First-principles data

## SrZn2P2 in P-3m1, trigonal, substitutional Al impurity at the Zn site (Al_Zn), 1/12 substitution
AM05 results
remark: doubtful: it includes the strain energy of another functional's geometry
ΔE_sub: 0.16 eV

## chalcopyrite cadmium germanium phosphide, substitutional Cu impurity at the Ge site (Cu_Ge), 1/10 substitution
GGA-PBEsol results
ΔE_sub: 1.79 eV

## lead(II,IV) oxide (Pb3O4) in Pbam, orthorhombic, substitutional Ni impurity at the Pb site (Ni_Pb) (site 1 of 2), 1/12 substitution
r²SCAN results
ΔE_sub: 1.41 eV

## NbMoSe2Te2 in P-6m2, hexagonal, substitutional Ta impurity at the Nb site (Ta_Nb), 1/4 substitution
r2SCAN+rVV10 results
remark: doubtful: the cells may differ in a second way, such as a distortion that only some of them made, so their differences needn't come from the stated change
ΔE_sub: 0.12 eV

## SiGe in Pmm2, Mg substituting for Si (site 3 of 5), 1 in 16
MACE-MPA-0 (machine-learned potential) results
ΔE_sub: 0.86 eV

## Cu6MnO8 in I4/mmm, tetragonal, substitutional Al impurity at the Cu site (Al_Cu), 1/12 substitution
r²SCAN results
ΔE_sub: -4.30 eV

## Mg2Ir5B2Ge in P4/mbm, Ga substituting for B, 1 in 8
r2SCAN+D3(BJ)-ATM results
ΔE_sub: 2.15 eV

## lead monoxide (PbO) in P4/nmm, tetragonal, substitutional Re impurity at the Pb site (Re_Pb), 1/16 substitution
rVV10 results
ΔE_sub: 2.41 eV

## HfZrCTe in P-3m1, trigonal, substitutional Ta impurity at the Hf site (Ta_Hf), 1/8 substitution
GGA-PBEsol results
ΔE_sub: 1.17 eV

## Cr3Mn3Te8 in R-3m, rhombohedral, substitutional Fe impurity at the Mn site (Fe_Mn) (6-fold site), 1/6 substitution
r²SCAN results
ΔE_sub: 1.34 eV

## kesterite-type Cu2ZnGeTe4, substitutional In impurity at the Ge site (In_Ge), 1/5 substitution
r2SCAN+D3(BJ)-ATM results
remark: doubtful
ΔE_sub: -0.97 eV

## GdCo9Si2 in I41/amd, Fe substituting for Co (12-fold site), 1 in 18
GAM results
remark: doubtful: it includes the strain energy of another functional's geometry
ΔE_sub: -0.19 eV

## beta-gallium(II) selenide in P63/mmc, hexagonal, substitutional Be impurity at the Ga site (Be_Ga), 1/16 substitution
rev-vdW-DF2 results
ΔE_sub: 0.52 eV

## ordered Mg0.4Cd0.4Zn0.2Te in Cm, monoclinic, substitutional As impurity at the Te site (As_Te) (site 1 of 5), 1/15 substitution
GGA-PBEsol results
ΔE_sub: 1.72 eV

## Ni4AgIn in F-43m, cubic, substitutional Au impurity at the Ni site (Au_Ni), 1/16 substitution
PET-OMat-S (machine-learned potential) results
remark: not the ground state
ΔE_sub: 0.17 eV

## Ag2ZnSiO4 in Pc, monoclinic, substitutional Hg impurity at the Zn site (Hg_Zn), 1/4 substitution
r2SCAN+rVV10 results
ΔE_sub: 3.10 eV